Simulation summary

compound	method	remark	transition-state energy for penetration relative to the free atom [eV]	ΔETS for passing through the sheet (ref. adatom on pristine sheet) [eV]
one Zr atom on free-standing monolayer 1T-TiS2 with one S vacancy in the upper face	RPBE on r2SCAN+rVV10 geometries	the same calculation in r2SCAN+rVV10 missed its lab check; the atom pulls one of the sheet's from its place	-4.73	1.43